Within hybrid DFT (HSE06), substitutional Ge on the C site (Ge_{C}) (next to 1 H) in triclinic LiC2HO2 (P-1, triclinic) (1 in 12) is found to have a computed max. energy gap near EF of 2.662 eV and a computed electronic gap between occupied and empty levels of 2.662 eV. Sc substituting for La in Ba2LaTaO6 (C2/m) (1 in 4) was studied in RS-DDH, where its computed max. energy gap near EF equals 5.463 eV and its computed electronic gap between occupied and empty levels equals 5.463 eV. Within hybrid DFT (HSE06), a neutral Mn antisite on the Ni site (Mn_{Ni}) in rhombohedral calcium manganese nickel oxide (Ca3MnNiO6) (R-3c, rhombohedral) (44-atom cell) (remark: not the ground state) is found to have a computed max. energy gap near EF of 3.010 eV, a computed electronic gap between occupied and empty levels of 3.010 eV, a cell spin magnetic moment of 23 μB and a largest local magnetic moment (spin contribution) of 4.361 μB. Within hybrid DFT (HSE06), a neutral Se vacancy in Cd5S3Se2 (Imm2) (30-atom cell) is found to have a computed max. energy gap near EF of 2.056 eV and a computed electronic gap between occupied and empty levels of 2.056 eV.